First-principles data

We ran DFT (r2SCAN) on La2ZnPtO6 (space group No. 148) and found that its formation energy from the elements is -2.45 eV atom⁻¹.

We ran PET-OMat-S (machine-learned potential) on Nb5AlSn2 (space group No. 140) and found that its minimum optical phonon frequency ω_min at the Γ point (imaginary modes negative) is 32.58 cm-1.

When CaPt2GeSi (space group No. 129) is calculated with WC, the density of states within about 0.4 eV of the Fermi energy is 0.464 states/eV per atom.

When the (100) surface plane of orthorhombic antiperovskite Sr3SiO (d_slab = 7.1 Å) is calculated with DFT (PBEsol), the E_surf is 0.59 J m-2.